Calculated properties

Calculations on a surface Pt atom (bonded to 9 Pt, and to Cl of the adsorbate; level with the adsorbate-free surface's top heavy atom; one of 3 alike) beside reacted SiMe3Cl (split into C3H9Si (on Pt) and Cl (on Pt)) on adsorbate-free Pt(111) (at a coverage of 0.94/nm²) with r2SCAN+rVV10 (remark: other products may be lower) yield a minimum Pt–Pt bond length of 2.68 Å, a longest Pt–Pt bond length of 2.99 Å and an interatomic distance of the Pt-Cl bond (substrate to adsorbate) of 2.47 Å.